- Sn$_{2}$GeSi$_{2}$ in P-1, bismuth on the tin site (Bi$_{\mathrm{Sn}}$) (next to 1 Ge, 2 Si and 1 Sn), site fraction 1/12: HSE06 hybrid DFT mean density of states in a window of roughly ±0.4 eV centred on E$_{F}$ 0.149 states/eV per atom